DFT results

With r2SCAN shifted to the HSE06 gap, we obtain for tetragonal Na2CaNpF8 [I-4m2] an energy at which direct absorption first reaches 1 per micrometre of 6.98 eV, a calculated absorption onset energy minus bandgap of 2.86 eV, an energy at which direct absorption first reaches 10 per micrometre of 7.18 eV, a direct-transition absorption coefficient α(589 nm) of 0.00 per μm and a maximum theoretical PV efficiency for a 0.5-micrometer-thick absorber (direct absorption only) of 0.0 %.